First-principles data

[r2SCAN+U+rVV10] MoBr2Cl2 in C2/m, no. 12: hole effective mass at 8 degrees from the direction perpendicular to the ab plane = 3.2 mₑ, hole mass along the b-axis = 6.1 mₑ
[r2SCAN+rVV10] Ba2Ge2Te5 in Pna21, no. 33: hole eff. mass (c direction) = 0.96 mₑ, hole mass along the b-axis = 1.1 mₑ, a-axis hole effective mass = 2.5 mₑ
[DFT-r2SCAN] Cs2NbF6 in Cmcm: a-axis hole effective mass = 9.9 mₑ
[r2SCAN+rVV10] Rb4ScPu3Se8 in R-3m, no. 166: hole effective mass in the ab plane = 41 mₑ
[DFT-r2SCAN] Ba2NiN2 in I4/mmm, no. 139: hole effective mass in the ab plane = 12 mₑ
[r2SCAN+U] Ca4Mn3O3(BO3)3(CO3) in P63: hole effective mass in the ab plane = 20 mₑ, hole eff. mass (c direction) = 2.2 mₑ
[DFT-r2SCAN] mullite-type Bi2Ga2Al2O9: a-axis hole effective mass = 2.0 mₑ, hole mass along the b-axis = 3.6 mₑ, hole eff. mass (c direction) = 10 mₑ
[r2SCAN+rVV10] NaPb2InCl6 in R3, no. 146: hole effective mass in the ab plane = 4.6 mₑ, hole eff. mass (c direction) = 2.0 mₑ
[r2SCAN+rVV10] KSnH in P21/m, no. 11: hole effective mass at 7 degrees from the direction perpendicular to the ab plane = 0.25 mₑ, hole mass along the b-axis = 1.5 mₑ, m_h at 7° to [100] = 6.9 mₑ
[r2SCAN+U] RbFe(CO3)2 in R-3: hole effective mass in the ab plane = 3.5 mₑ
[r2SCAN+rVV10] Ag2GeTe2Se in Cmc21, no. 36: a-axis hole effective mass = 0.54 mₑ, hole eff. mass (c direction) = 0.94 mₑ, hole mass along the b-axis = 1.3 mₑ
[DFT-r2SCAN] AgBi6O4(PO4)4 in P-1, no. 2: m_h at 14° to [100] = 5.6 mₑ, hole effective mass at 17 degrees from the direction perpendicular to the ab plane = 12 mₑ, m_h* (11° from b*) = 20 mₑ
[r2SCAN+rVV10] CsScSnI6 in P312, no. 149: hole effective mass in the ab plane = 5.5 mₑ, hole eff. mass (c direction) = 20 mₑ
[r2SCAN+rVV10] B5H9 (pentaborane) in I4mm, no. 107: hole effective mass in the ab plane = 4.6 mₑ, hole eff. mass (c direction) = 2.3 mₑ
[DFT-r2SCAN] KAg2SbS3 in P-1, no. 2: effective hole mass along a direction tilted 24° from the normal to the b–c plane = 0.75 mₑ, m_h* at 13° from [01−1] = 1.5 mₑ, m_h* at 20° from [1−1−1] = 3.3 mₑ
[DFT-r2SCAN] Na8AmSi6O18 in R-3m, no. 166: hole effective mass in the ab plane = 18 mₑ, hole eff. mass (c direction) = 20 mₑ